First-principles data

The (001) surface of Ni5Cu4 (space group I4/mmm) (5.2 Å film) was studied in HSE06 (remark: doubtful: the cells may be in different spin or electronic states, so their differences needn't come from the stated change), where its vacuum work function equals 4.23 eV.

Within HSE06, the point defect Se$_{\mathrm{Te}}$ in tetragonal Zr$_5$Te$_4$ (space group I4/m) (substituted fraction x = 1/12) is found to have a density of states N(E) averaged over approximately E$_F$ ± 0.4 eV of 0.524 states/eV per atom.

orthorhombic ZrCuAu$_2$Te$_4$ (space group Fmm2) was studied in r²SCAN+rVV10, where its density of states N(E) averaged over approximately E$_F$ ± 0.4 eV equals 0.580 states/eV per atom.

trigonal ReLi$_2$I$_6$ (space group P-31m) was studied in LDA (remark: not the ground state; doubtful: it includes the strain energy of another functional's geometry), where its heat of formation equals -0.82 eV per atom.

triclinic ordered Cu$_2$ZnSiTe$_{3.5}$Se$_{0.5}$ (space group P1) was studied in PET-OMAD-S (machine-learned potential), where its shear sound speed (polycrystalline) equals 2.042 km/s and its Debye temperature derived from elastic moduli equals 231.3 K.

Within PBEsol, the neutral point defect v$_{\mathrm{V}}$ in tetragonal Mn$_3$V$_2$Ta (space group P4/mmm) (supercell size: 24 atoms) is found to have a density of states N(E) averaged over approximately E$_F$ ± 0.4 eV of 0.727 states/eV per atom, a spin polarization near the Fermi level of -25.75 %, a net spin magnetisation per cell of 3.858 μ_B and a largest single-site spin moment (m$_{max}$) of 0.820 μ_B.

The neutral point defect V$_{\mathrm{Ag}}$ in monoclinic AgYSrSe$_3$ (space group C2/m) (36-atom cell, chemical potentials of the pure elements) was studied in PBEsol (remark: doubtful: it relaxed to a cell whose proportions differ from the given one's by over 8%), where its defect formation energy equals 0.52 eV.

The (11-20) surface of NbWSi2C4 (space group P3m1) (6.3 Å film) was studied in r²SCAN, where its vacuum work function equals 4.25 eV.

Within LDA, monoclinic InSbTe$_3$ (space group P2/m) is found to have a density of states N(E) averaged over approximately E$_F$ ± 0.4 eV of 0.403 states/eV per atom.

Within BEEF-vdW, the orthorhombic GaCu$_2$Ni$_3$ (010) surface (space group Cmmm) (10.9 Å thick film) is found to have a density of states N(E) averaged over approximately E$_F$ ± 0.2 eV of 0.575 states/eV per atom.

the orthorhombic Ga$_5$NiIr$_6$ (001) surface (space group Immm) (6.4 Å thick film) was studied in r²SCAN, where its magnetic moment per atom equals 0.06 μB/atom.

The point defect Al$_{\mathrm{Pt}}$ in A15 PtNb$_3$ (substituted fraction x = 1/8) was studied in vdW-DF2, where its density of states N(E) averaged over approximately E$_F$ ± 0.4 eV equals 1.013 states/eV per atom.